DFT results

Crystal  System  Method  Remark  Result
Σ19 (331)[1-10] symmetric tilt grain boundary in fcc Rh  -  LAK + Landauer transport  the same calculation in r2SCAN missed its lab check  AR 0.438 fΩ m²; mean electron reflectance 50.3 %; conductance per area from the Landauer formula 1.149 ×10¹⁵ S/m²
two hcp ruthenium(10-10) electrodes joined by 6.9 fluorine atoms per square nanometre  bottom-up layer sequence, 0° between close-packed rows  r²SCAN + Landauer transport  this method missed its lab check on sharp joins of pure metals; an idealized interface; a lower structure may exist  AR 0.715 fΩ m²; mean electron reflectance 50.3 %; conductance per area from the Landauer formula 0.7035 ×10¹⁵ S/m²
Σ11 (110) twist grain boundary in bcc Ta  -  LAK + Landauer transport  the same calculation in r2SCAN missed its lab check  AR 0.668 fΩ m²; mean electron reflectance 52.1 %; conductance per area from the Landauer formula 0.7797 ×10¹⁵ S/m²
fcc Rh(111)/N-terminated NaCl-type TiN(111) (7 atomic layers)/fcc Rh(111) stack  bottom-up layer order, 9:7:9 surface meshes in the common cell, largest strain 1.2%, in-plane misorientation of close-packed rows 19° between layers 1 and 2 and 19° between layers 2 and 3, twinned electrodes  r²SCAN + Landauer transport  this method missed its lab check on sharp joins of pure metals; an idealized interface; it has moments that may be an artifact  AR 2.20 fΩ m²; mean electron reflectance 82.9 %; conductance per area from the Landauer formula 0.3760 ×10¹⁵ S/m²
bcc Nb(110) / bcc W(110) junction  bottom layer first, strain at most 2.1%, close-packed rows parallel  LAK + Landauer transport  the same calculation in r2SCAN missed its lab check; an idealized interface  AR 1.61 fΩ m²; mean electron reflectivity seen from the lower Nb 78.5 %; mean electron reflectivity seen from the upper W 45.9 %; conductance per area from the Landauer formula 0.3853 ×10¹⁵ S/m²
Σ77 (645)[11-2] symmetric tilt grain boundary in CsCl-type IrAl  -  LAK + Landauer transport  the same calculation in r2SCAN missed its lab check on pure metals' clean boundaries; may not be converged  AR 8.23 fΩ m²; mean electron reflectance 69.9 %; conductance per area from the Landauer formula 0.08494 ×10¹⁵ S/m²
the Σ13 (510)[001] symmetric tilt grain boundary in CsCl-type RuAl  -  PBEsol + Landauer transport  the same calculation in r2SCAN missed its lab check on pure metals' clean boundaries; its magnetic state is unsure  AR 0.608 fΩ m²; mean electron reflectance 43.9 %; conductance per area from the Landauer formula 0.7220 ×10¹⁵ S/m²
MnP-type NiSi(010) / 4 atomic planes of bcc Ta(110) / bcc W(110) junction  bottom-to-top order, 3:11:12 commensurate interface supercell (surface cells per layer), max. strain 0.9%, layer-to-layer twist of close-packed rows 7°, then 29°  PBEsol with spin–orbit coupling + Landauer transport  the same calculation in r2SCAN missed its lab check on sharp joins of pure metals; an idealized interface; a lower structure may exist  AR 3.37 fΩ m²; average electron backscattering probability at the interface for incidence from the lower NiSi 64.2 %; mean electron reflectivity seen from the upper W 72.6 %; conductance per area from the Landauer formula 0.2027 ×10¹⁵ S/m²
fcc Rh(111) / 4 atomic planes of CsCl-type NiAl(110) / fcc Rh(111) junction  listed from the bottom up, matched at 13:7:13 surface cells, strained by up to 1%, close-packed rows parallel, the two leads twinned  r²SCAN + Landauer transport  this method missed its lab check on sharp joins of pure metals; an idealized interface; it has moments that may be an artifact  AR 1.09 fΩ m²; mean electron reflectance 70.6 %; conductance per area from the Landauer formula 0.6495 ×10¹⁵ S/m²
the (213) twin boundary in C11b WSi2  -  LAK + Landauer transport  the same calculation in r2SCAN missed its lab check on pure metals' clean boundaries; sensitive to the cell, as the crystal has few channels  AR 17.0 fΩ m²; mean electron reflectance 70.8 %; conductance per area from the Landauer formula 0.04172 ×10¹⁵ S/m²
the asymmetric 35.4° grain boundary (1 -4 1)/(-11 -4 5) (Σ27) in L12 Al3Sc  -  PBEsol + Landauer transport  the same calculation in r2SCAN missed its lab check on pure metals' clean boundaries  AR 1.74 fΩ m²; average electron reflection coefficient, incident from the (1 -4 1) grain 50.5 %; average electron reflection coefficient, incident from the (-11 -4 5) grain 49.5 %; conductance per area from the Landauer formula 0.2867 ×10¹⁵ S/m²
Σ57 (558)[1-10] symmetric tilt grain boundary in bcc W  -  LAK + Landauer transport  the same calculation in r2SCAN missed its lab check  AR 1.45 fΩ m²; mean electron reflectance 51.4 %; conductance per area from the Landauer formula 0.3542 ×10¹⁵ S/m²
(301)[010] symmetric tilt grain boundary in θ-CuAl2  -  PBEsol + Landauer transport  the same calculation in r2SCAN missed its lab check on pure metals' clean boundaries; may include another fault beside the boundary  AR 0.874 fΩ m²; mean electron reflectance 46.1 %; conductance per area from the Landauer formula 0.5271 ×10¹⁵ S/m²
Σ17 (410)[001] symmetric tilt grain boundary in CsCl-type NiAl  -  r²SCAN + Landauer transport  this method missed its lab check on pure metals' clean boundaries  AR 0.607 fΩ m²; mean electron reflectance 37.6 %; conductance per area from the Landauer formula 0.6195 ×10¹⁵ S/m²
asymmetric 35.4° grain boundary (1 -4 1)/(-11 -4 5) (Σ27) in bcc Nb  -  r²SCAN + Landauer transport  this method missed its lab check; may depend on the cell's size; a form of nearly equal energy has another resistance  AR 0.692 fΩ m²; average electron reflection coefficient, incident from the (1 -4 1) grain 57.1 %; average electron reflection coefficient, incident from the (-11 -4 5) grain 56.6 %; conductance per area from the Landauer formula 0.8213 ×10¹⁵ S/m²
the fcc Rh(111) / fcc Ir(111) junction  the lowest in energy of 3 small samples, listed from the bottom up, strained by up to 0.6%, close-packed rows parallel, with about 25% of the atoms exchanged at random between the two interfacial planes  PBEsol with spin–orbit coupling + Landauer transport  the same calculation in r2SCAN missed its lab check on sharp joins of pure metals; the mixing is imposed, and needn't be stable  AR 0.0830 fΩ m²; mean electron reflectivity seen from the lower Rh 20.2 %; mean electron reflectivity seen from the upper Ir 7.87 %; conductance per area from the Landauer formula 1.692 ×10¹⁵ S/m²